Simulation summary

Formula  System  Theory  Cell length a [Å]
rs-AlN with 8.33 cation% Sc  stress-free, one quasi-random Al44Sc4N48 cell  LDA  4.055